## PuCl3 (plutonium(III) chloride) in No. 176, (0001) biaxial strain, ε = +1.5%
BLYP+U results
remark: doubtful
DOS within ~0.2 eV of E_F: 1.133 states/eV per atom
spin polarization near the Fermi level: 100 %